Task: estimate the DFT (PBEsol) result for trigonal VMn3Sn2C2 (P3m1) (cell parameters taken from VMn3Ga2C2) (remark: doubtful; without LO-TO splitting).
Answer: ω_max(Γ) 761 cm-1

Q: What does hybrid DFT (HSE06) give for rhombohedral LiAuH2 (R-3m)?
A: The calculated Eg is 1.00 eV.

Q: What does DFT (r2SCAN) give for hexagonal Ti4PN2S (P-6m2)?
A: The formation energy is -1.68 eV/atom.

Q: What does vdW-DF-C09 give for PbCdSe2 (P-4m2)?
A: The calculated Eg is 0.82 eV.

Q: What does GFN1-xTB (tight binding) give for trigonal GaAl2BAs4 (P3m1) (remark: without LO-TO splitting)?
A: The ω_max(Γ) is 574 cm-1.

Q: What does PET-MAD-S 1.6 (machine-learned potential) give for tetragonal Zr2Ag3 (P4/nmm)?
A: The atomic volume is 19.4 A^3/atom.

Task: estimate the PET-MAD-S 1.6 (machine-learned potential) result for vanadium aluminum carbide MAX phase (under uniaxial strain of -1% in the [11-20] direction).
Answer: lowest ω_opt(Γ) (< 0 if imaginary) 106.5 cm-1

Task: estimate the r2SCAN+SOC result for orthorhombic Ga3SbNAs3 (Pmm2).
Answer: calculated Eg 0.00 eV